Calculated properties

We ran PBE+D3(BJ) on a germanium-on-gallium substitution (next to 1 Ga and 3 Te) in ordered GaTe0.5Se0.5 [P-6m2] (1 in 16) (remark: doubtful) and found that its energy of substitution is 1.00 eV.
When a bismuth-on-germanium substitution (site 1 of 4) in ordered Sn0.125Si0.375Ge0.5 [P1] (1 in 16) is calculated with vdW-DF-cx (remark: doubtful: it includes the strain energy of another functional's geometry), the energy of substitution is 1.32 eV.
When a gallium-on-silicon substitution in HfSiO4 [F-43m] (1 in 4) is calculated with PBEsol (remark: doubtful: it includes the strain energy of another functional's geometry), the energy of substitution is 6.16 eV.
We ran r2SCAN on a zinc-on-platinum substitution in C15 CaPt2 (1 in 16) and found that its energy of substitution is 0.38 eV.
When Sr substituting for Ca in CaIn2 [P63/mmc] (1 in 12) is calculated with SCAN (remark: doubtful: it includes the strain energy of another functional's geometry), the energy of substitution is -0.07 eV.
When S substituting for I in MoPI [P63mc] (1 in 8) is calculated with PET-OMat-S (machine-learned potential) (remark: doubtful: it includes the strain energy of another functional's geometry), the energy of substitution is -1.68 eV.
When a fluorine-on-sulfur substitution (site 2 of 3) in TiSn3S4Se4 [Cm] (1 in 8) is calculated with PET-MAD-S 1.6 (machine-learned potential), the energy of substitution is -2.83 eV.
When a silicon-on-antimony substitution in Nb6BiSb [Pm-3] (1 in 4) is calculated with PBEsol, the energy of substitution is -0.12 eV.